Compound	Case	Method	Remark	Result
Li–Mn pair (neutral atoms, isolated)	ΔE = E_pair − ΣE_atom, lowest electronic state identified	scalar-relativistic ωB97M-V	not checked against measurements	energy relative to the separated atoms at R = 0.07 Å 9428.8 eV; energy relative to the separated atoms at R = 0.1 Å 5562.4 eV; energy relative to the separated atoms at R = 0.125 Å 3913.7 eV; energy relative to the separated atoms at R = 0.15 Å 2892.9 eV; energy relative to the separated atoms at R = 0.2 Å 1714.9 eV; energy relative to the separated atoms at R = 0.25 Å 1076.9 eV
an isolated pair of neutral Ta and Pt atoms	lowest electronic state found, relative to the separate atoms	scalar-relativistic r2SCAN	not checked against measurements	energy relative to the separated atoms at R = 0.45 Å 7511.7 eV; energy relative to the separated atoms at R = 0.5 Å 5283.1 eV; energy relative to the separated atoms at R = 0.6 Å 2667.1 eV; energy relative to the separated atoms at R = 0.7 Å 1453.5 eV; energy relative to the separated atoms at R = 0.8 Å 826.7 eV; energy relative to the separated atoms at R = 0.9 Å 483.1 eV
O–F pair (neutral atoms, isolated)	ΔE = E_pair − ΣE_atom, lowest electronic state identified	scalar-relativistic PBE0	not checked against measurements; the basis may hold a barely bound electron too tightly	energy relative to the separated atoms at R = 0.7 Å 47.63 eV
Cl–Ga pair (neutral atoms, isolated)	ΔE = E_pair − ΣE_atom, lowest electronic state identified	scalar-relativistic MP2	not checked against measurements	energy relative to the separated atoms at R = 1.8 Å -3.229 eV; energy relative to the separated atoms at R = 2 Å -4.634 eV
Mg–Mo pair (neutral atoms, isolated)	ΔE = E_pair − ΣE_atom, lowest electronic state identified	scalar-relativistic PBE0	not checked against measurements	energy relative to the separated atoms at R = 1.8 Å 5.196 eV; energy relative to the separated atoms at R = 2 Å 2.731 eV; energy relative to the separated atoms at R = 2.2 Å 1.076 eV; energy relative to the separated atoms at R = 2.4 Å 0.198 eV; energy relative to the separated atoms at R = 2.6 Å -0.229 eV; energy relative to the separated atoms at R = 2.8 Å -0.400 eV
F–Lu pair (neutral atoms, isolated)	ΔE = E_pair − ΣE_atom, lowest electronic state identified	scalar-relativistic r2SCAN	not checked against measurements	energy relative to the separated atoms at R = 0.2 Å 10046.1 eV; energy relative to the separated atoms at R = 0.25 Å 6134.8 eV; energy relative to the separated atoms at R = 0.3 Å 3972.5 eV; energy relative to the separated atoms at R = 0.35 Å 2642.9 eV; energy relative to the separated atoms at R = 0.4 Å 1810.5 eV; energy relative to the separated atoms at R = 0.45 Å 1279.5 eV
an isolated pair of neutral C and Pt atoms	lowest electronic state found, relative to the separate atoms	scalar-relativistic CCSD(T)	not checked against measurements	energy relative to the separated atoms at R = 0.5 Å 722.8 eV; energy relative to the separated atoms at R = 0.6 Å 403.9 eV; energy relative to the separated atoms at R = 0.7 Å 226.6 eV
P–V pair (neutral atoms, isolated)	ΔE = E_pair − ΣE_atom, lowest electronic state identified	scalar-relativistic r2SCAN	not checked against measurements	energy relative to the separated atoms at R = 0.45 Å 1001.9 eV; energy relative to the separated atoms at R = 0.5 Å 747.6 eV; energy relative to the separated atoms at R = 0.6 Å 445.4 eV; energy relative to the separated atoms at R = 0.7 Å 283.8 eV